DFT results

| Crystal | Case | Functional | Remark | Result |
|---|---|---|---|---|
| amorphous multicomponent oxide with In, Ga and Zn cations in a mole ratio of 1:3:2 | O atom (neighbours Ga at 1.86 Å (which has 3 O), Ga at 1.88 Å (4 O), Zn at 1.96 Å (4 O); 2.74 Å from the defect) at an O vacancy holding one H (charge 0; as H on metal; the missing O was bonded to 1 Ga and 3 Zn; nearest metals Zn at 1.4 Å, Ga at 1.8 Å, Ga at 3.2 Å, Zn at 3.4 Å and Ga at 3.6 Å) | DFT-r2SCAN | a learned potential made the glass; this form is never the stable one in HSE06 | l = 0 component of the spin population in the atom's PAW augmentation sphere 0.006 electrons; p-projected spin density integrated over the atomic PAW sphere 0.051 electrons |
| non-crystalline InGaZnO₄ formed by cooling at 3 kelvin per picosecond | In atom (neighbours O at 2.11, 2.14, 2.14, 2.20 and 2.22 Å; nearest metal Zn at 2.99 Å; 5.42 Å from the defect) at an O vacancy (charge +1; the missing O was bonded to 1 In, 1 Ga and 2 Zn; nearest metals Zn at 1.9 Å, Ga at 2.0 Å, In at 2.5 Å, Zn at 2.9 Å and Ga at 3.7 Å) | HSE06 on r2SCAN geometries | a learned potential made the glass; this form is never the stable one in HSE06 | l = 0 component of the spin population in the atom's PAW augmentation sphere 0.003 electrons; p-projected spin density integrated over the atomic PAW sphere 0.001 electrons; d component of the site-projected spin magnetisation (PAW sphere) 0.001 electrons |
| amorphous multicomponent oxide with In, Ga and Zn cations in a mole ratio of 3:2:1 | O atom (neighbours Ga at 1.84 Å (which has 3 O), Ga at 1.92 Å (4 O), In at 2.12 Å (6 O); 2.73 Å from the defect) at an O vacancy (charge +1; the missing O was bonded to 3 In and 1 Ga; nearest metals Ga at 1.8 Å, In at 2.3 Å, In at 2.6 Å, In at 2.7 Å and In at 3.7 Å) | DFT-r2SCAN | a learned potential made the glass; this form is never the stable one in HSE06 | l = 0 component of the spin population in the atom's PAW augmentation sphere 0.008 electrons; p-projected spin density integrated over the atomic PAW sphere 0.046 electrons |
| amorphous multicomponent oxide with In, Ga and Zn cations in a mole ratio of 1:1:2 | O atom (neighbours Zn at 1.81 Å (which has 3 O), Zn at 1.97 Å (4 O), In at 2.08 Å (4 O); 3.97 Å from the defect) at an O vacancy holding one H (charge 0; as H on metal; the missing O was bonded to 3 In and 1 Zn; nearest metals Zn at 1.9 Å, In at 2.2 Å, In at 2.8 Å, In at 3.4 Å and Zn at 3.8 Å) | LAK on r2SCAN geometries | a learned potential made the glass; this form is never the stable one in HSE06 | l = 0 component of the spin population in the atom's PAW augmentation sphere 0.006 electrons; p-projected spin density integrated over the atomic PAW sphere 0.114 electrons |
| amorphous multicomponent oxide with In, Ga and Zn cations in a mole ratio of 1:3:6 | In atom (neighbours O at 2.06, 2.14, 2.16, 2.18 and 2.25 Å; nearest metal Zn at 3.04 Å; 5.19 Å from the defect) at an O vacancy holding one H (charge 0; as H on metal; the missing O was bonded to 1 Ga and 3 Zn; nearest metals Zn at 1.6 Å, Zn at 1.7 Å, Zn at 1.8 Å, Zn at 3.5 Å and Zn at 3.5 Å) | HSE06 on r2SCAN geometries | a learned potential made the glass; this form is never the stable one in HSE06 | l = 0 component of the spin population in the atom's PAW augmentation sphere 0.001 electrons; p-projected spin density integrated over the atomic PAW sphere 0.001 electrons; d component of the site-projected spin magnetisation (PAW sphere) 0.001 electrons |
| amorphous multicomponent oxide with In, Ga and Zn cations in a mole ratio of 1:4:1 | Ga atom (neighbours O at 1.81, 1.83 and 1.88 Å; nearest metal Zn at 2.96 Å; 2.09 Å from the defect) with the most spin in its sphere at interstitial H (charge 0; as a hydroxyl; nearest metals Ga at 2.1 Å, Ga at 2.4 Å, Zn at 2.4 Å, Ga at 2.6 Å and Ga at 3.3 Å) | DFT-r2SCAN | a learned potential made the glass; it may ionize in a larger cell; this form is never the stable one in HSE06 | l = 0 component of the spin population in the atom's PAW augmentation sphere 0.105 electrons; p-projected spin density integrated over the atomic PAW sphere 0.109 electrons; d component of the site-projected spin magnetisation (PAW sphere) 0.013 electrons |
| amorphous In-Ga-O with In:Ga = 1:5 | Ga atom (neighbours O at 1.88, 1.89, 1.89, 1.93 and 2.06 Å; nearest metal Ga at 2.97 Å; 4.84 Å from the defect) at an O vacancy (charge +1; the missing O was bonded to 3 Ga; nearest metals Ga at 1.8 Å, Ga at 2.2 Å, Ga at 2.4 Å, Ga at 3.4 Å and Ga at 3.5 Å) | DFT-r2SCAN | a learned potential made the glass; this form is never the stable one in HSE06 | l = 0 component of the spin population in the atom's PAW augmentation sphere 0.001 electrons; p-projected spin density integrated over the atomic PAW sphere 0.001 electrons; d component of the site-projected spin magnetisation (PAW sphere) 0.001 electrons |
| amorphous In-Ga oxide (In:Ga = 1:2) | Ga atom (neighbours O at 1.82, 1.83 and 1.84 Å; nearest metal Ga at 2.99 Å; 1.98 Å from the defect) with the most spin in its sphere at an O vacancy (charge +1; the missing O was bonded to 3 Ga; nearest metals Ga at 2.0 Å, Ga at 2.1 Å, Ga at 2.4 Å, Ga at 2.8 Å and Ga at 3.3 Å) | DFT-r2SCAN | a learned potential made the glass; this form is never the stable one in HSE06 | l = 0 component of the spin population in the atom's PAW augmentation sphere 0.078 electrons; p-projected spin density integrated over the atomic PAW sphere 0.085 electrons; d component of the site-projected spin magnetisation (PAW sphere) 0.010 electrons |
| amorphous multicomponent oxide with In, Ga and Zn cations in a mole ratio of 5:1:6 | O atom (neighbours Zn at 1.94 Å (which has 4 O), In at 2.05 Å (3 O), In at 2.11 Å (5 O); 3.86 Å from the defect) at an O vacancy (charge +1; the missing O was bonded to 1 In and 3 Zn; nearest metals In at 2.0 Å, Zn at 2.4 Å, Zn at 2.5 Å, Zn at 2.7 Å and Zn at 3.7 Å) | DFT-r2SCAN | a learned potential made the glass; this form is never the stable one in HSE06 | l = 0 component of the spin population in the atom's PAW augmentation sphere 0.003 electrons; p-projected spin density integrated over the atomic PAW sphere 0.047 electrons |
| amorphous Ga-Zn-O with Ga:Zn = 1:1 | O atom (neighbours Ga at 1.83 Å (which has 4 O), Ga at 1.94 Å (4 O), Zn at 2.05 Å (4 O); 2.64 Å from the defect) at an O vacancy (charge +1; the missing O was bonded to 2 Ga and 1 Zn; nearest metals Ga at 1.6 Å, Ga at 1.8 Å, Zn at 2.5 Å, Ga at 3.0 Å and Zn at 3.3 Å) | DFT-r2SCAN | a learned potential made the glass; this form is never the stable one in HSE06 | l = 0 component of the spin population in the atom's PAW augmentation sphere 0.010 electrons; p-projected spin density integrated over the atomic PAW sphere 0.114 electrons |
| amorphous multicomponent oxide with In, Ga and Zn cations in a mole ratio of 2:1:2 | In atom (neighbours O at 2.09, 2.14 and 2.15 Å; nearest metal Ga at 2.95 Å; 1.79 Å from the defect) with the most spin in its sphere at an O vacancy holding one H (charge 0; as H on metal; the missing O was bonded to 2 In and 1 Ga; nearest metals Ga at 1.6 Å, In at 1.8 Å, In at 3.2 Å, Ga at 3.2 Å and Zn at 3.5 Å) | HSE06 on r2SCAN geometries | a learned potential made the glass; this form is never the stable one in HSE06 | l = 0 component of the spin population in the atom's PAW augmentation sphere 0.197 electrons; p-projected spin density integrated over the atomic PAW sphere 0.095 electrons; d component of the site-projected spin magnetisation (PAW sphere) 0.003 electrons |
| amorphous-phase Ga₂O₃ | Ga atom (neighbours O at 1.90, 1.92, 1.95, 1.99 and 2.01 Å; nearest metal Ga at 2.83 Å; 4.2 Å from the defect) at interstitial H (charge 0; as H on metal; nearest metals Ga at 1.8 Å, Ga at 2.2 Å, Ga at 2.6 Å, Ga at 2.8 Å and Ga at 3.4 Å) | HSE06 on r2SCAN geometries | a learned potential made the glass; this form is never the stable one in HSE06 | l = 0 component of the spin population in the atom's PAW augmentation sphere 0.000 electrons; p-projected spin density integrated over the atomic PAW sphere 0.001 electrons; d component of the site-projected spin magnetisation (PAW sphere) 0.001 electrons |
| amorphous multicomponent oxide with In, Ga and Zn cations in a mole ratio of 3:1:1 | Ga atom (neighbours O at 1.86, 1.93, 1.96 and 2.04 Å; nearest metal Zn at 2.90 Å; 1.7 Å from the defect) at an O vacancy (charge +1; the missing O was bonded to 3 In and 1 Ga; nearest metals Ga at 1.7 Å, In at 2.2 Å, In at 2.5 Å, In at 2.9 Å and In at 3.4 Å) | DFT-r2SCAN | a learned potential made the glass; this form is never the stable one in HSE06 | l = 0 component of the spin population in the atom's PAW augmentation sphere 0.040 electrons; p-projected spin density integrated over the atomic PAW sphere 0.054 electrons; d component of the site-projected spin magnetisation (PAW sphere) 0.010 electrons |
| amorphous In-Zn-O with In:Zn = 1:3 | Zn atom (neighbours O at 1.97, 1.98, 1.99 and 2.04 Å; H at 1.76 Å; nearest metal Zn at 2.77 Å; 1.76 Å from the defect) at interstitial H (charge 0; as H on metal; nearest metals Zn at 1.8 Å, Zn at 1.8 Å, Zn at 2.4 Å, Zn at 3.0 Å and Zn at 3.1 Å) | LAK on r2SCAN geometries | a learned potential made the glass; the structure isn't a minimum in HSE06; this form is never the stable one in HSE06 | l = 0 component of the spin population in the atom's PAW augmentation sphere -0.012 electrons; p-projected spin density integrated over the atomic PAW sphere -0.009 electrons; d component of the site-projected spin magnetisation (PAW sphere) 0.086 electrons |
| amorphous In-Zn-O with In:Zn = 1:5 | In atom (neighbours O at 2.04, 2.09, 2.11, 2.26 and 2.28 Å; nearest metal Zn at 3.05 Å; 4.78 Å from the defect) at an O vacancy holding two H (charge +1; as two H on metals; the missing O was bonded to 4 Zn; nearest metals Zn at 1.8 Å, Zn at 1.9 Å, Zn at 2.3 Å, Zn at 2.4 Å and Zn at 3.1 Å) | HSE06 on r2SCAN geometries | a learned potential made the glass; the structure isn't a minimum in HSE06; this form is never the stable one in HSE06 | l = 0 component of the spin population in the atom's PAW augmentation sphere -0.002 electrons; p-projected spin density integrated over the atomic PAW sphere 0.000 electrons; d component of the site-projected spin magnetisation (PAW sphere) 0.001 electrons |
| amorphous-phase In₂O₃ | O atom (neighbours In at 2.12 Å (which has 5 O), In at 2.15 Å (5 O), In at 2.15 Å (4 O), In at 2.52 Å (6 O); 2.73 Å from the defect) at an O vacancy (charge +1; the missing O was bonded to 3 In; nearest metals In at 1.9 Å, In at 2.0 Å, In at 2.9 Å, In at 3.6 Å and In at 3.7 Å) | LAK on r2SCAN geometries | a learned potential made the glass; it may ionize in a larger cell; this form is never the stable one in HSE06 | l = 0 component of the spin population in the atom's PAW augmentation sphere 0.007 electrons; p-projected spin density integrated over the atomic PAW sphere 0.044 electrons |
| amorphous multicomponent oxide with In, Ga and Zn cations in a mole ratio of 1:2:1 | Ga atom (neighbours O at 1.81, 1.84, 1.85 and 1.87 Å; nearest metal Zn at 3.07 Å; 2.66 Å from the defect) at interstitial H (charge 0; as H on metal; nearest metals Ga at 1.7 Å, Ga at 2.7 Å, In at 2.9 Å, Ga at 3.0 Å and Ga at 3.1 Å) | HSE06 on r2SCAN geometries | a learned potential made the glass; this form is never the stable one in HSE06 | l = 0 component of the spin population in the atom's PAW augmentation sphere -0.002 electrons; p-projected spin density integrated over the atomic PAW sphere -0.003 electrons; d component of the site-projected spin magnetisation (PAW sphere) 0.000 electrons |
| amorphous multicomponent oxide with In, Ga and Zn cations in a mole ratio of 4:2:3 | Ga atom (neighbours O at 1.82, 1.84 and 1.86 Å; nearest metal Zn at 2.81 Å; 1.65 Å from the defect) with the most spin in its sphere at an O vacancy (charge +1; the missing O was bonded to 1 In, 1 Ga and 1 Zn; nearest metals Ga at 1.7 Å, In at 2.0 Å, Zn at 2.3 Å, In at 3.2 Å and Zn at 3.4 Å) | HSE06 on r2SCAN geometries | a learned potential made the glass; this form is never the stable one in HSE06 | l = 0 component of the spin population in the atom's PAW augmentation sphere 0.060 electrons; p-projected spin density integrated over the atomic PAW sphere 0.094 electrons; d component of the site-projected spin magnetisation (PAW sphere) 0.010 electrons |
| amorphous Ga-Zn-O with Ga:Zn = 2:1 | Ga atom (neighbours O at 1.81, 1.85, 1.88 and 1.88 Å; nearest metal Ga at 3.01 Å; 4.17 Å from the defect) at an O vacancy (charge +1; the missing O was bonded to 2 Ga and 1 Zn; nearest metals Ga at 1.5 Å, Zn at 2.3 Å, Ga at 2.4 Å, Ga at 3.0 Å and Ga at 3.1 Å) | DFT-r2SCAN | a learned potential made the glass; this form is never the stable one in HSE06 | l = 0 component of the spin population in the atom's PAW augmentation sphere 0.003 electrons; p-projected spin density integrated over the atomic PAW sphere 0.003 electrons; d component of the site-projected spin magnetisation (PAW sphere) 0.001 electrons |
| amorphous Ga-Zn-O with Ga:Zn = 5:1 | Ga atom (neighbours O at 1.79, 1.85, 1.85 and 2.13 Å; nearest metal Ga at 2.82 Å; 2.05 Å from the defect) at an O vacancy (charge +1; the missing O was bonded to 2 Ga and 2 Zn; nearest metals Ga at 2.0 Å, Ga at 2.1 Å, Zn at 2.5 Å, Zn at 2.7 Å and Ga at 3.1 Å) | HSE06 on r2SCAN geometries | a learned potential made the glass; this form is never the stable one in HSE06 | l = 0 component of the spin population in the atom's PAW augmentation sphere 0.005 electrons; p-projected spin density integrated over the atomic PAW sphere 0.003 electrons; d component of the site-projected spin magnetisation (PAW sphere) 0.001 electrons |
| amorphous multicomponent oxide with In, Ga and Zn cations in a mole ratio of 2:1:1 | O atom (neighbours Ga at 1.84 Å (which has 3 O), Ga at 1.89 Å (4 O), In at 2.18 Å (6 O); 3.28 Å from the defect) at an O vacancy (charge +1; the missing O was bonded to 1 Ga and 2 Zn; nearest metals Ga at 1.8 Å, Zn at 2.0 Å, Zn at 2.8 Å, Zn at 3.0 Å and Zn at 3.3 Å) | HSE06 on r2SCAN geometries | a learned potential made the glass; this form is never the stable one in HSE06 | l = 0 component of the spin population in the atom's PAW augmentation sphere 0.005 electrons; p-projected spin density integrated over the atomic PAW sphere 0.054 electrons |
| amorphous multicomponent oxide with In, Ga and Zn cations in a mole ratio of 2:3:1 | Ga atom (neighbours O at 1.83, 1.85 and 1.93 Å; nearest metal Ga at 2.89 Å; 1.81 Å from the defect) with the most spin in its sphere at an O vacancy holding one H (charge 0; as H on metal; the missing O was bonded to 1 In and 2 Ga; nearest metals Ga at 1.8 Å, Ga at 1.9 Å, In at 2.2 Å, Ga at 3.5 Å and Ga at 3.8 Å) | LAK on r2SCAN geometries | a learned potential made the glass; this form is never the stable one in HSE06 | l = 0 component of the spin population in the atom's PAW augmentation sphere 0.077 electrons; p-projected spin density integrated over the atomic PAW sphere 0.086 electrons; d component of the site-projected spin magnetisation (PAW sphere) 0.008 electrons |
| amorphous In-Ga oxide (In:Ga = 3:1) | In atom (neighbours O at 2.04, 2.04, 2.06 and 2.20 Å; nearest metal Ga at 3.20 Å; 2.06 Å from the defect) at an O vacancy (charge +1; the missing O was bonded to 3 In and 1 Ga; nearest metals Ga at 1.9 Å, In at 2.1 Å, In at 2.4 Å, In at 2.5 Å and In at 3.7 Å) | DFT-r2SCAN | a learned potential made the glass; this form is never the stable one in HSE06 | l = 0 component of the spin population in the atom's PAW augmentation sphere 0.014 electrons; p-projected spin density integrated over the atomic PAW sphere 0.020 electrons; d component of the site-projected spin magnetisation (PAW sphere) 0.012 electrons |
| amorphous In-Zn oxide (In:Zn = 5:1) | O atom (neighbours Zn at 1.98 Å (which has 4 O), In at 2.08 Å (5 O), In at 2.16 Å (5 O), In at 2.31 Å (6 O); 2.43 Å from the defect) at interstitial H (charge 0; as H on metal; nearest metals Zn at 1.7 Å, In at 2.1 Å, In at 3.0 Å, In at 3.1 Å and In at 3.2 Å) | LAK on r2SCAN geometries | a learned potential made the glass; the structure isn't a minimum in HSE06; this form is never the stable one in HSE06 | l = 0 component of the spin population in the atom's PAW augmentation sphere 0.004 electrons; p-projected spin density integrated over the atomic PAW sphere 0.083 electrons |
| amorphous Ga-Zn oxide (Ga:Zn = 1:5) | Zn atom (neighbours O at 1.94, 1.97, 2.01 and 2.08 Å; nearest metal Zn at 2.86 Å; 4.21 Å from the defect) at interstitial H (charge 0; as H on metal; nearest metals Zn at 1.7 Å, Zn at 1.8 Å, Zn at 3.0 Å, Zn at 3.2 Å and Zn at 3.3 Å) | DFT-r2SCAN | a learned potential made the glass; this form is never the stable one in HSE06 | l = 0 component of the spin population in the atom's PAW augmentation sphere -0.002 electrons; p-projected spin density integrated over the atomic PAW sphere 0.000 electrons; d component of the site-projected spin magnetisation (PAW sphere) 0.006 electrons |
| amorphous In-Zn oxide (In:Zn = 2:1) | In atom (neighbours O at 2.10, 2.12, 2.16, 2.18 and 2.41 Å; nearest metal In at 3.27 Å; 3.98 Å from the defect) at an O vacancy (charge +1; the missing O was bonded to 4 In; nearest metals In at 1.7 Å, In at 2.4 Å, In at 2.5 Å, In at 2.8 Å and Zn at 3.6 Å) | HSE06 on r2SCAN geometries | a learned potential made the glass; it may ionize in a larger cell; this form is never the stable one in HSE06 | l = 0 component of the spin population in the atom's PAW augmentation sphere 0.005 electrons; p-projected spin density integrated over the atomic PAW sphere 0.001 electrons; d component of the site-projected spin magnetisation (PAW sphere) 0.002 electrons |